DFT results

According to r2SCAN, AgAl3P2Te2 in P-4m2, tetragonal has a volume of 25 Å³ per atom.

According to a photodiode's simulation (drift-diffusion, with HSE06's gap and carriers and r2SCAN+rVV10's spectrum), ScInSe2 in R-3m, rhombohedral (remark: for evenly absorbed light, since the calculation absorbs none) has a photodiode bandwidth of 1.63 GHz and a saturation current density of 591.6 A/cm².

At the r2SCAN+rVV10 level, the (010) surface of RbAg2AsS4 in I222 shows an ionization potential of 5.0 eV.

At the r2SCAN+rVV10, for the best-conducting or the mean polarisation level, IrGa2 in Cmcm, orthorhombic (remark: above a zero of ε1 at 1.96 eV that is too damped to count) shows an energy of the lowest plasmon for the best-conducting or the mean polarisation of 18.01 eV.

At the r2SCAN+rVV10 level, the (20-1) surface of SbB3O6 in C2 shows an ionization potential of 7.8 eV.

At the r2SCAN level, SbO2F in Cc, monoclinic shows a shear modulus of 68 GPa and a Young's modulus of 155 GPa.

According to r2SCAN+rVV10, the (10-2) surface plane of Na4Sn2Bi5 in P2/m, monoclinic (remark: perhaps lowered by a distortion) has a surface energy of 0.3 J/m².

According to r2SCAN+rVV10, from the optical spectrum, Dy3Pd2In3 in P-62m, hexagonal has a plasma energy of the free electrons of 3.77 eV.

According to r2SCAN, the (012) surface plane of BaZn2Sb2 in Pnma, orthorhombic has a surface energy of 0.5 J/m².

According to DD-r2SCANH with spin-orbit coupling, LiNbO2 (lithium niobite) in P63/mmc, hexagonal has an excess of the least direct gap over the band gap by DD-r2SCANH of 0.00 eV.

According to r2SCAN+D3, the (11-21) surface of Rb2Te2 in P-62m has a surface energy of 0.3 J/m².

At the LDA level, orthopyroxene magnesium metagermanate shows a shear modulus of 63 GPa and a Young's modulus of 163 GPa.